Computed values

amorphous InGaZnO4 of low density (5.53 g/cm³), O atom (bonded to 1 In, 1 Ga and 2 Zn; 3.28 Å from the defect) at an O vacancy holding one H (charge -1; as H on metal; the missing O was bonded to 2 In and 1 Zn; nearest metals Zn at 1.7 Å, In at 1.7 Å, In at 2.3 Å, Zn at 3.2 Å and In at 3.3 Å)
functional: LAK on r2SCAN geometries
remark: such values missed their lab check; a learned potential made the glass; metals trap two of the electrons, and in HSE06 such forms are almost never as stable as charge +1
oxygen-17 quadrupolar coupling C_Q: 2.09 MHz